{"formula": "V2AlC", "sg": "#194", "case": "one extra Mo atom, occupying an Al site after displacing its Al atom", "xc": "DFT-r2SCAN", "magnetic moment on the Mo atom [μ_B]": 0, "trace of the relaxation volume tensor [Å^3]": 18.3, "minimum Mo-Al distance [Å]": 2.45, "minimum Mo-V distance [Å]": 2.62}
{"formula": "ScAl", "sg": "#221", "case": "Mo substitutional on Sc (Mo_Sc)", "xc": "RPBE on r2SCAN geometries", "magnetic moment on the Mo atom [μ_B]": 0}